Calculated properties

Mn segregated at the Σ5 (310)[001] symmetric tilt grain boundary in fcc Cu, one solute atom per 0.81 nm²
functional: RPBE
remark: only its sign in r2SCAN was checked against measurements
Rice-Wang change in the work of separation per solute atom (negative if embrittling) (solute left where the cleavage finds it): 0.47 eV

O at the coincidence interface of Ru(0001) with bcc Ta(110), one solute atom per 0.76 nm², matched at 6:5 surface cells, rotated by 19.5°, Ta strained by 0.2% and -1.8%
functional: RPBE
remark: the same calculation in r2SCAN missed its lab check; an idealized interface, with no sites tried inside the Ta; the conductor would break within itself first
Rice-Wang change in the work of separation per solute atom (negative if embrittling) (solute on the Ta fracture surface): -1.75 eV

interstitial N solute at the symmetric tilt grain boundary of θ-CuAl2 with boundary plane (112) and tilt axis [1-10], one solute atom per 0.83 nm²
functional: DFT-PBEsol
remark: not checked against measurements; the fracture surfaces are metastable
Rice-Wang change in the work of separation per solute atom (negative if embrittling) (solute at its most stable site on either fracture surface): -0.19 eV

Ta at the Σ7 symmetric tilt grain boundary of bcc Mo with boundary plane (321) and tilt axis [-111], one solute atom per 0.93 nm²
functional: DFT-PBEsol
remark: only its sign in r2SCAN was checked against measurements
Rice-Wang change in the work of separation per solute atom (negative if embrittling) (solute at its most stable site on either fracture surface): 0.20 eV

Al at the Σ5 (001) twist grain boundary in fcc Ir, one solute atom per 0.74 nm²
functional: RPBE
remark: only its sign in r2SCAN was checked against measurements
Rice-Wang change in the work of separation per solute atom (negative if embrittling) (solute at its most stable site on either fracture surface): -0.18 eV

interstitial O at the C54-TiSi2(001)/Ti-terminated TiN(111) coincidence interface, one solute atom per 1.38 nm², matched at 7:19 surface cells, rotated by 4.2°, TiN strained by -3.1% and -3.6%, with a the shortest axis and c the longest
functional: RPBE
remark: the same calculation in r2SCAN missed its lab check; an idealized interface, with no sites tried inside the TiN; the host has moments that may be an artifact; the interface was relaxed in a higher electronic state; the conductor would break within itself first
Rice-Wang change in the work of separation per solute atom (negative if embrittling) (solute on the TiN fracture surface): -1.82 eV

interstitial H segregated to the (112)[1-10] STGB of C11b-structured MoSi2, one solute atom per 0.82 nm²
functional: DFT-r2SCAN
remark: not checked against measurements
Rice-Wang change in the work of separation per solute atom (negative if embrittling) (solute at its most stable site on either fracture surface): -0.52 eV
change in the work of separation per area (solute at its most stable site on either fracture surface): -0.10 J/m²
free-surface segregation energy from an interstitial site in bulk MoSi2 (negative if bound) (solute at its most stable site on either fracture surface): -1.47 eV

S at the coincidence interface of Cu(111) with N-terminated TiN(111), one solute atom per 0.66 nm², matched at 4:3 surface cells, rotated by 30°, TiN strained by -2.4% and -2.4%
functional: DFT-PBEsol
remark: the same calculation in r2SCAN missed its lab check; an idealized interface, with no sites tried inside the TiN
Rice-Wang change in the work of separation per solute atom (negative if embrittling) (solute on the TiN fracture surface): -1.05 eV

Ta replacing Si at the Σ11 (113)[1-10] STGB in fluorite-structure CoSi2, one solute atom per 0.94 nm²
functional: DFT-PBEsol
remark: not checked against measurements; the fracture surfaces are metastable
Rice-Wang change in the work of separation per solute atom (negative if embrittling) (solute left where the cleavage finds it): 0.31 eV

S solute at the Σ3 (111)[1-10] STGB in fcc Rh, one solute atom per 0.75 nm²
functional: RPBE
remark: only its sign in r2SCAN was checked against measurements
Rice-Wang change in the work of separation per solute atom (negative if embrittling) (solute left where the cleavage finds it): -2.06 eV

Cl at the Σ7 (0001) twist boundary in hexagonal close-packed Ru, one solute atom per 1.33 nm²
functional: RPBE
remark: only its sign in r2SCAN was checked against measurements
Rice-Wang change in the work of separation per solute atom (negative if embrittling) (solute at its most stable site on either fracture surface): -4.89 eV

C11b WSi2 with P substituted on W sites at the (103)[010] symmetric tilt grain boundary, one solute atom per 1.00 nm²
functional: DFT-r2SCAN
remark: not checked against measurements
Rice-Wang change in the work of separation per solute atom (negative if embrittling) (solute at its most stable site on either fracture surface): -3.94 eV
change in the work of separation per area (solute at its most stable site on either fracture surface): -0.63 J/m²
free-surface segregation energy from a substitutional site in bulk WSi2 (negative if bound) (solute at its most stable site on either fracture surface): -5.52 eV

O at the Rh(111)/β-Si3N4(0001) coincidence interface, one solute atom per 1.56 nm², matched at 25:3 surface cells, rotated by 30°, Si3N4 strained by 2% and 2%
functional: DFT-PBEsol
remark: the same calculation in r2SCAN missed its lab check; an idealized interface, with no sites tried inside the Si3N4; includes a transfer of charge that parted faces wouldn't have
Rice-Wang change in the work of separation per solute atom (negative if embrittling) (solute on the Si3N4 fracture surface): 0.16 eV